Calculated properties

Calculations on ZnF2 on the (111) surface of rhodium with rev-vdW-DF2 (remark: some starts fell apart, so it may be short-lived) yield a shortest Zn–Rh bond length between adsorbate and surface of 2.60 Å, a shortest F–Rh bond length between adsorbate and surface of 2.08 Å and a d_max(Zn-F) within the adsorbate of 2.03 Å.